DFT results

Compound & Symmetry & System & Theory & Degree of anharmonicity σ at 300 K from SCPH with a machine-learned potential corrected to r2SCAN, neglecting zero-point vibrations \\
\hline
H4 Mg1 Na2 & I4/mmm, No. 139 & temperature: 300 & self-consistent phonons (a learned potential corrected by r2SCAN+rVV10, on DFT's structure as the potential relaxed it when warm) & 0.39 \\